Within ωB97X-D3(BJ), gaseous GaCl3(NH3)⁻ (doublet, in loosely held pieces, anion of: amminetrichlorogallium) is found to have a zero-point energy correction of 1.077 eV, a harmonic wavenumber of the lowest-frequency vibration of 64 cm-1 and a highest harmonic frequency ω_max of 3591 cm-1.
gaseous AlMe2Br (name: bromodimethylaluminium) was studied in ωB97X-D3(BJ), where its zero-point energy correction equals 1.977 eV.
gaseous Al(OEt)3⁺ (doublet, cation of: triethoxoaluminium) was studied in ωB97X-D3(BJ), where its zero-point energy correction equals 5.719 eV.
Within ωB97X-D3(BJ), gaseous ZrH3(SH) (name: trihydrido(sulfanyl)zirconium) is found to have a zero-point energy correction of 0.700 eV, a harmonic wavenumber of the lowest-frequency vibration of 133 cm-1 and a highest harmonic frequency ω_max of 2666 cm-1.
gaseous SnClI2 (name: chlorodiiodotin) was studied in ωB97X-D3(BJ), where its zero-point energy correction equals 0.064 eV.
gaseous AlCl(NMe2)2⁺ (doublet, cation of: chlorobis(dimethylamido)aluminium) was studied in ωB97X-D3(BJ), where its zero-point energy correction equals 4.532 eV.
gaseous SiCl3(O2CH)⁺ (doublet, cation of: trichloro(formato)silane) was studied in ωB97X-D3(BJ), where its zero-point energy correction equals 0.823 eV, its harmonic wavenumber of the lowest-frequency vibration equals 43 cm-1 and its highest harmonic frequency ω_max equals 3092 cm-1.
gaseous Mg(vinyl)2 (name: divinylmagnesium) was studied in ωB97X-D3(BJ), where its zero-point energy correction equals 2.238 eV.